Calculated properties

Q: What does r²SCAN+rVV10 give for rock salt lanthanum monoantimonide?
A: The density of electronic states g(E) within roughly 0.4 eV on either side of the Fermi level is 0.109 states/eV per atom.

Task: estimate the PBE+D3(BJ) result for a 2D slab of 4H-tin(IV) sulfide (P6₃mc) (3-layer slab).
Answer: directionally averaged hole effective mass (harmonic mean) 1.822 m₀

Task: estimate the PBEsol result for InSc₂YN₄(100) surface (I4/mmm) (7.0-Å-thick slab).
Answer: conduction band minimum below the vacuum level 2.81 eV

Task: estimate the LDA result for SnTiS₄ (C2/m).
Answer: frequency of the lowest Γ-point optical mode (negative values denote imaginary frequencies) -77.51 cm-1

Task: estimate the PBEsol result for the (110) surface of Na3Cl2Br (I4/mmm) (11.4 Å film).
Answer: conduction band minimum below the vacuum level 1.89 eV

Task: estimate the LDA result for AlNiCoAs (Pmc2₁).
Answer: formation energy -0.45 eV per atom

Task: estimate the PBEsol result for Ge₂BiSb₃Se₈ (Cm).
Answer: formation energy -0.20 eV per atom

Task: estimate the r²SCAN result for Sc substituting for Zr in Hf2ZrTiO8 (I-42m) (1 in 4) (remark: doubtful: it includes the strain energy of another functional's geometry).
Answer: energy of substitution 2.98 eV